With HSE06, we obtain for a ruthenium interstitial defect (Ru_i) in hexagonal GaN (charge +1, spin 1/2, about Cs symmetry, nucleus: N with 4 Ga at 1.90 to 2.07 Å and 1 Ru at 2.33 Å, 2.33 Å from the atom with the most spin) (remark: this charge is never the stable one) a principal component of A(¹⁴N) with the smallest absolute value of 40.3 MHz, a nitrogen-14 hyperfine interaction tensor eigenvalue with the middle absolute value of 40.4 MHz, a largest-magnitude principal value of the ¹⁴N hyperfine tensor of 50.8 MHz and a core contribution to A_iso(¹⁴N) of -2.77 MHz.
Calculations on silver substituting for aluminum (Ag_Al) in wurtzite AlN (charge -1, spin 1/2, about C3v symmetry, nucleus: N with 4 Al at 1.91 Å, 5.19 Å from the atom with the most spin) with HSE06 yield a principal component of A(¹⁴N) with the smallest absolute value of 4.89 MHz, a nitrogen-14 hyperfine interaction tensor eigenvalue with the middle absolute value of 4.89 MHz, a largest-magnitude principal value of the ¹⁴N hyperfine tensor of 9.06 MHz and a core contribution to A_iso(¹⁴N) of -1.24 MHz.